Simulation summary

Within mTASK, Al7PAs2Sb4 (#160) is found to have a m_e* of 0.35 m_e. Within WC, KBiSTe (#8) (remark: doubtful: it includes the strain energy of another functional's geometry) is found to have a configurational energy relative to the ordered R3m structure containing 33% unlike pairs of 99.61 meV/atom. As measured, Mn2N (orthorhombic, Pbcn) has an ordered moment of 1.6 μB (for Mn, 120 K). Within DFT-HSE06, Mn2N (#58) is found to have a maximum spin magnetic moment on a single atom of 3.262 Bohr magnetons. MgPtF6 (#163) was studied in SevenNet-0 (machine-learned potential), where its volume per atom equals 13 Å^3/atom. CuAl2 (#139) was studied in PET-OMat-S (machine-learned potential), where its C11 equals 143.1 GPa, its C12 equals 97.69 GPa, its C13 equals 60.56 GPa, its C33 equals 171.4 GPa and its C44 equals -5.98 GPa. Within DFT-r2SCAN, OsPd8 (#139) (remark: doubtful: two programs disagree under PBEsol) is found to have a N(E) within ~0.2 eV of E_F of 1.174 states/eV per atom and a maximum spin magnetic moment on a single atom of 1.609 Bohr magnetons. Within DFT-PBEsol, KYS2 (P63/mmc) is found to have a bulk elastic modulus of 46 GPa. ScPtCuAl (#216) was studied in RPA@r2SCAN, where its formation energy per atom equals -0.8 eV atom⁻¹. Within PET-OMat-S (machine-learned potential), Pt2AgCu3 (P4/mmm) is found to have a bulk elastic modulus of 155 GPa. Within DFT-PBEsol, Cu2InAlO4 (#10) (under an applied pressure of 1.5 GPa) is found to have a unit-cell edge length a of 5.388 Å, a b-axis length of 3.046 Å, a lattice parameter c of 5.960 Å, a density ρ of 5.939 g/cm3, a mean nearest-neighbour distance of 1.879 Å and a d_min(O–first shell) of 1.826 Å. Within SCAN, ordered Pt2Ge0.5Si0.5 (#123) is found to have a computed band-gap energy of 0.0 eV. RbIF (#139) (fixed CsIF cell) was studied in DFT-PBEsol, where its bulk elastic modulus equals 10 GPa.